DFT results

r2SCAN ΔSCF gives a Ga atom (neighbours O at 1.87, 1.94 and 1.94 Å; H at 1.59 Å; nearest metal Zn at 2.81 Å; 1.59 Å from the defect) at interstitial H (charge -1; as H on metal; nearest metals Ga at 1.6 Å, Ga at 2.3 Å, Zn at 2.6 Å, Zn at 3.1 Å and Zn at 3.3 Å) in amorphous InGaZnO_x (In/Ga/Zn molar ratio 1/3/6) (remark: not checked against measurements; a learned potential made the glass; usually not the lowest form at this charge; without the cell's charged background, about 0.2 eV higher per unit of positive charge) a XPS chemical shift ΔEb of the Ga 2p level relative to its mean in the defect-free film of -0.22 eV.

HSE06 ΔSCF on r2SCAN geometries gives the vacancy-Si pair (V_{As}–Si_{As}) in GaAs (charge 0, atom: Ga with 1 Si at 2.34 Å and 2 As at 2.42 Å, 2.3 Å from the defect) (remark: such values missed their lab check, which had only other elements; one k-point can split like atoms by about 0.3 eV) an EB(Ga 2p) − EB(Ga 2p, perfect crystal) of 0.06 eV.

HSE06 ΔSCF on r2SCAN geometries predicts that a Ga atom (neighbours O at 1.81, 1.82 and 1.92 Å; H at 1.66 Å; nearest metal Zn at 3.05 Å; 1.66 Å from the defect) at an O vacancy holding two H (charge 0; as two H on metals; the missing O was bonded to 2 In and 1 Ga; nearest metals Ga at 1.9 Å, In at 2.0 Å, In at 2.5 Å, Zn at 3.1 Å and Ga at 3.4 Å) in a-InGaZnO4 (cooling rate 3 K/ps) (remark: not checked against measurements; a learned potential made the glass) has a XPS chemical shift ΔEb of the Ga 2p level relative to its mean in the defect-free film of 0.22 eV.

HSE06 ΔSCF on r2SCAN geometries gives a Ga atom (neighbours O at 1.82, 1.89, 1.94 and 2.19 Å; H at 1.68 Å; nearest metal Zn at 3.03 Å; 1.68 Å from the defect) at an O vacancy holding one H (charge -1; as H on metal; the missing O was bonded to 2 In and 1 Ga; nearest metals Ga at 1.7 Å, In at 2.1 Å, Zn at 2.7 Å, In at 3.4 Å and Zn at 3.5 Å) in amorphous InGaZnO_x (In/Ga/Zn molar ratio 4/2/3) (remark: not checked against measurements; a learned potential made the glass; it may ionize in a larger cell; metals trap two of the electrons, and in HSE06 such forms are almost never as stable as charge +1; includes a lasting rearrangement of the glass; without the cell's charged background, about 0.2 eV higher per unit of positive charge) a XPS chemical shift ΔEb of the Ga 2p level relative to its mean in the defect-free film of 0.10 eV.

HSE06 ΔSCF on r2SCAN geometries predicts that the nearest metal to an H on metal at an O vacancy holding one H (charge +1) in amorphous InGaZnO_x (In/Ga/Zn molar ratio 1/4/1) (remark: not checked against measurements; a learned potential made the glass; without the cell's charged background, about 0.2 eV higher per unit of positive charge) has a mean shift in Ga 2p core-electron binding energy (ΔCEBE) across 5 sites where the atom is gallium, measured from that element's average in the defect-free film of 0.06 eV, a minimum Ga 2p core-level binding-energy shift over 5 Ga sites (relative to the Ga mean in the defect-free film) of -0.34 eV and a Ga 2p BE shift vs. the defect-free film's Ga mean (highest of 5 sites occupied by Ga) of 0.72 eV.

LAK ΔSCF on r2SCAN geometries predicts that a Ga atom (neighbours O at 1.83, 1.83, 1.92 and 2.02 Å; nearest metal Zn at 2.89 Å; 2.49 Å from the defect) at an O vacancy (charge +2; the missing O was bonded to 1 In and 3 Ga; nearest metals Ga at 2.2 Å, In at 2.3 Å, Ga at 2.5 Å, Ga at 2.6 Å and Ga at 3.0 Å) in amorphous InGaZnO_x (In/Ga/Zn molar ratio 1/3/2) (remark: not checked against measurements; a learned potential made the glass; without the cell's charged background, about 0.2 eV higher per unit of positive charge) has a XPS chemical shift ΔEb of the Ga 2p level relative to its mean in the defect-free film of 0.59 eV.

LAK ΔSCF on r2SCAN geometries gives a Ga atom (neighbours O at 1.82, 1.91, 1.95, 1.95 and 2.25 Å; nearest metal Zn at 2.98 Å) in amorphous InGaZnO_x (In/Ga/Zn molar ratio 2/1/2) (quenched, defect-free, sample ID 2) (remark: not checked against measurements; a learned potential made the glass) a XPS chemical shift ΔEb of the Ga 2p level relative to its mean in the defect-free film of 0.09 eV.

r2SCAN ΔSCF predicts that a Ga atom (with a share of the trapped electrons; neighbours O at 1.88, 1.91 and 2.11 Å; nearest metal Ga at 2.44 Å; 1.47 Å from the defect) at an O vacancy (charge 0; the missing O was bonded to 3 Ga; nearest metals Ga at 1.5 Å, Ga at 1.8 Å, Ga at 2.1 Å, Ga at 3.2 Å and Ga at 3.5 Å) in amorphous In-Ga oxide (In:Ga = 1:5) (remark: not checked against measurements; a learned potential made the glass) has a XPS chemical shift ΔEb of the Ga 2p level relative to its mean in the defect-free film of -0.35 eV.